When GeSi8C (R3m) is calculated with HSE12, the average volume per atom is 18.3 Å³/atom.

We ran GGA-PBEsol on Cd₄SSe₂Te (P3m1) and found that its K0 is 50 GPa.

We ran r2SCAN+D3(BJ) on La₄PSbBi₂ (P2/m) and found that its average volume per atom is 33.6 Å³/atom.

When NbTa₅C₃ (P3m1) is calculated with MACE-MPA-0 (machine-learned potential) (remark: without LO-TO splitting), the maximum zone-center phonon frequency (no LO-TO splitting) is 574 cm^-1.

When ScPdSn (F-43m) is calculated with GGA-PBEsol, the lowest Γ-point phonon frequency excluding acoustic modes (imaginary reported as negative) is 153.9 cm^-1, the electron-phonon coupling parameter is 0.438 and the mean free path of electrons at room temperature is 4.398 nm.

We ran HISS on GaFeMg (I4mm) (remark: not the ground state; doubtful: it relaxed to a cell whose proportions differ from the given one's by over 8%) and found that its K0 is 55 GPa.

We ran GGA-PBEsol on CuIr₂Y₃ (P4/mmm) and found that its basal-plane ρe-ph at room temperature is 13.95 micro-ohm cm, its ρc (phonon-limited, 300 K) is 20.10 micro-ohm cm and its mean free path of electrons at room temperature is 9.830 nm.

When Ru₃Nb₂Ti (P4/mmm) is calculated with r²SCAN, the average volume per atom is 15.3 Å³/atom.

When Cd4Zn2Se5Te (Cm) is calculated with GGA-PBEsol, the K0 is 53 GPa.

When pyroxene-type GaBiO₃ (uniaxial ε_[001] = +2.4%, ε⊥ = 0) is calculated with DD-r2SCANH, the calculated lowest direct bandgap is 3.882 eV.

We ran PET-OMat-S (machine-learned potential) on Rb₂Mg₂SbBi (P4mm) and found that its VRH shear modulus G is 11.96 GPa, its VRH Young's modulus is 29.48 GPa, its elastic stiffness constant C11 is 42.75 GPa, its elastic stiffness constant C12 is 8.82 GPa, its elastic stiffness constant C13 is 10.60 GPa and its elastic stiffness constant C33 is 24.59 GPa.

We ran rVV10 on Ga₂IClBr₄ (P1) and found that its ΔEf is -0.99 eV/atom.

We ran DD-r2SCANH on MgBaSe₂ (Pmmn) and found that its calculated E_gap is 3.48 eV.

We ran PET-MAD-S 1.6 (machine-learned potential) on Pb₂SrRb₂Se₄ (C2/m) and found that its K0 is 18 GPa.

When RuYNaH₆ (F4̄3m) (under biaxial strain of -2.4% in the (111) plane) is calculated with PET-OMAD-S (machine-learned potential), the average volume per atom is 9.0 Å³/atom.

When CsFr₂I₃Cl₆ (C2/m) is calculated with GGA-PBEsol, the orientationally averaged electronic relative permittivity εr,∞ is 3.587 and the directionally averaged long-wavelength refractive index is 1.894.

When BaPtZnIn (R3m) is calculated with HSE (remark: without LO-TO splitting), the maximum zone-center phonon frequency (no LO-TO splitting) is 178 cm^-1.

When Rh₄ZrHfMg₂ (P4/mmm) is calculated with GGA-PBEsol, the intrinsic resistivity at 300 K is 11.4 micro-ohm cm.

We ran GGA-PBEsol on Zn₅MgSe₆ (P3m1) (cell parameters taken from MgZn₅S₆) and found that its orientationally averaged electronic relative permittivity εr,∞ is 6.759, its directionally averaged long-wavelength refractive index is 2.600 and its extraordinary minus ordinary refractive index is -0.018.

When MgAuCsTe₂ (Cmme) (under biaxial strain of -3% in the (010) plane) is calculated with HSE, the average volume per atom is 35.6 Å³/atom.

When Y₆Si₃TeS₂ (C2/m) is calculated with MACE-MPA-0 (machine-learned potential), the ΔEf is -1.29 eV/atom.

We ran vdW-DF3-opt2 on CuMoZrHf (P4mm) and found that its average volume per atom is 17.4 Å³/atom.

When Cs₃F₂I (P3̄m1) is calculated with r²SCAN, the average volume per atom is 35.1 Å³/atom.

When Sr2AlNbO6 (Fm-3m) (+1% biaxial strain in the (110) plane, other dimensions held) is calculated with DD-r2SCANH, the calculated E_gap is 5.40 eV.

When B₄AlPSb₄ (R3m) is calculated with WC, the average volume per atom is 18.7 Å³/atom.

We ran RPA@r2SCAN on LiRbO₂ (P6₃/mmc) and found that its ΔEf is -1.33 eV/atom.

When Ti3Ag (Pm-3n) (-1% biaxial strain in the (001) plane) is calculated with GGA-PBEsol, the density of states N(E) averaged over approximately EF ± 0.2 eV is 1.179 states/eV per atom, the strain-induced change in total energy is 2.723 meV per atom and the average in-plane stress (tensile positive) is -2.749 GPa.

We ran PET-OMat-S (machine-learned potential) on AuAgBeSiS₄ (I4̄) and found that its ΔEf is -0.48 eV/atom.

We ran HSE on Mg₂Cd₂SeTe₃ (P3m1) (+4.5% [11̄00]/[112̄0] shear strain) and found that its calculated E_gap is 1.91 eV.

When BiZnSrNa (F4̄3m) is calculated with r²SCAN, the calculated lowest direct bandgap is 0.448 eV.

We ran SevenNet-l3i5 (machine-learned potential) on NbTiN₂ (I4₁/amd) and found that its average volume per atom is 10.3 Å³/atom.

We ran r²SCAN on In₃Cd₂NaBa₆ (Immm) (under biaxial strain of +1% in the (010) plane) (remark: without LO-TO splitting) and found that its maximum zone-center phonon frequency (no LO-TO splitting) is 121 cm^-1.